Computed values

r²SCAN predicts that tetragonal InNi9Sb2 (P4/mmm) has an interband ε2 at 0.5 eV of 36, an interband ε2 at 0.75 eV of 60, an interband ε2 at 1 eV of 73, an interband ε2 at 1.25 eV of 59, an interband ε2 at 1.5 eV of 42 and an interband ε2 at 2 eV of 19. r²SCAN predicts that rhombohedral Ga2MgPd4Sc (R-3m) has an interband ε2 at 0.5 eV of 99, an interband ε2 at 0.75 eV of 38, an interband ε2 at 1 eV of 22, an interband ε2 at 1.25 eV of 11, an interband ε2 at 1.5 eV of 8.1 and an interband ε2 at 2 eV of 11. r²SCAN gives tetragonal CoGeMn (P4/nmm) an interband ε2 at 0.5 eV of 23, an interband ε2 at 0.75 eV of 26, an interband ε2 at 1 eV of 36, an interband ε2 at 1.25 eV of 29, an interband ε2 at 1.5 eV of 29 and an interband ε2 at 2 eV of 25. r²SCAN gives Mg5HfRh6 (Cmmm) an interband ε2 at 3 eV of 9.6 and an interband ε2 at 5 eV of 8.3.